Calculated properties

At the ωB97M-V/SMD//B3LYP-D4 with no outer waters level, the monocation [Ga(S$_2$O$_3$)(H$_2$O)$_5$]⁺ in water solution (octahedral, singlet, ligand bound by 1 S; ligand, in any protonation state: thiosulfate) shows a Wiberg bond index between Ga and the ligand S atom of 0.80, a smallest WBI between Ga and a coordinated water molecule of 0.37 and a greatest Ga–O$_w$ Wiberg index among the water ligands of 0.39.